With r2SCAN meta-GGA, we obtain for the (110) surface plane of B2AsP (Cmmm) a VBM depth below vacuum of 5.04 eV.

Calculations on the (100) surface plane of Zn2Ga2S5 (P2_1) with r2SCAN meta-GGA yield a VBM depth below vacuum of 6.12 eV.

Calculations on the (0001) surface plane of Bi3Al3W2Se13 (P312) with r²SCAN+rVV10 yield a VBM depth below vacuum of 4.36 eV.

Calculations on the (20-1) surface plane of Ga2AlTe3 (C2/m) with r²SCAN+rVV10 yield a VBM depth below vacuum of 5.21 eV.

Calculations on the (001) surface of Na2Se2O5 (P21/m) with r2SCAN meta-GGA yield a VBM depth below vacuum of 6.22 eV.

Calculations on the (001) surface of BaCaSiO4 (P212121) with r2SCAN meta-GGA yield a VBM depth below vacuum of 4.96 eV.

In experiments on MoO3 (Pnma), the ionisation energy is 9.5 eV. Calculations on the (210) surface plane of MoO3 (molybdic anhydride) (Pmc2_1) with r2SCAN meta-GGA yield a VBM depth below vacuum of 8.89 eV.

Calculations on the (201) surface plane of Ca2RuO4 (dicalcium ruthenate) (Pbam) with r2SCAN meta-GGA yield a VBM depth below vacuum of 2.80 eV.

Calculations on the (100) surface of GeTe (P213) with r2SCAN meta-GGA yield a VBM depth below vacuum of 4.82 eV.

Calculations on the (110) surface plane of BeF2 (beryllium difluoride) (C2/m) with r²SCAN+rVV10 yield a VBM depth below vacuum of 10.52 eV.

With r2SCAN meta-GGA, we obtain for the (001) surface plane of Na2Mo3Se4 (P-1) a VBM depth below vacuum of 3.12 eV.

Calculations on the (001) surface plane of Cu5O4(O2) (P-1) with r²SCAN+U+rVV10 yield a VBM depth below vacuum of 6.92 eV.

With r²SCAN+rVV10, we obtain for the (100) surface of Cu3Ga3Al2(NH3)2Se9 (C2) a VBM depth below vacuum of 1.70 eV.

With r2SCAN meta-GGA, we obtain for the (101) surface plane of tetragonal scheelite bismuth vanadium tetraoxide a VBM depth below vacuum of 6.29 eV.

With r2SCAN meta-GGA, we obtain for the (001) surface of KNa2AuO2 (Ibam) a VBM depth below vacuum of 2.59 eV.

Calculations on the (11-20) surface plane of InPaO3 (R3m) with r²SCAN+rVV10 yield a VBM depth below vacuum of 4.86 eV.

With r2SCAN meta-GGA, we obtain for the (11-20) surface plane of BAs (boron monoarsenide) (P6_3mc) a VBM depth below vacuum of 5.34 eV.

Calculations on the (11-20) surface of Al8B4C3 (R-3c) with r2SCAN meta-GGA yield a VBM depth below vacuum of 3.79 eV.

With r²SCAN+rVV10, we obtain for the (100) surface plane of Sr3BSbN2 (P2_12_12_1) a VBM depth below vacuum of 3.15 eV.

Calculations on the (001) surface of Li2SrSiO4 (I-42m) with r2SCAN meta-GGA yield a VBM depth below vacuum of 4.86 eV.

With r2SCAN meta-GGA, we obtain for the (110) surface plane of Si3CO4 (C2/c) a VBM depth below vacuum of 7.76 eV.

With r2SCAN meta-GGA, we obtain for the (31-1) surface plane of CdGa4O7 (C2/c) a VBM depth below vacuum of 6.64 eV.

With r²SCAN+U+rVV10, we obtain for the (010) surface of Cu2AuO4 (C2/c) a VBM depth below vacuum of 5.64 eV.

Calculations on the (100) surface plane of Al2Te3 (dialuminum tritelluride) (Cmc2_1) with r2SCAN meta-GGA yield a VBM depth below vacuum of 6.15 eV.

With r²SCAN+U+rVV10, we obtain for the (201) surface plane of β-tin(II) tungstate a VBM depth below vacuum of 6.52 eV.

Calculations on the (11-2) surface plane of Y2C3Te (C2/m) with r²SCAN+rVV10 yield a VBM depth below vacuum of 4.14 eV.

Calculations on the (031) surface plane of SrPa2O6 (Immm) with r2SCAN meta-GGA yield a VBM depth below vacuum of 6.30 eV.

With r²SCAN+rVV10, we obtain for the (010) surface plane of TlReO4 (thallous perrhenate) (Pbcn) a VBM depth below vacuum of 7.21 eV.

With r2SCAN meta-GGA, we obtain for the (110) surface plane of La3InO6 (Cmc2_1) a VBM depth below vacuum of 5.15 eV.

Calculations on the (010) surface of Al3BN4 (Cm) with r²SCAN+rVV10 yield a VBM depth below vacuum of 5.49 eV.

Calculations on the (100) surface plane of Ca2AuAs (P2_1/m) with r2SCAN meta-GGA yield a VBM depth below vacuum of 3.44 eV.

Calculations on the (102) surface plane of BaHgTe2 (P2_1/c) with r²SCAN+rVV10 yield a VBM depth below vacuum of 5.02 eV.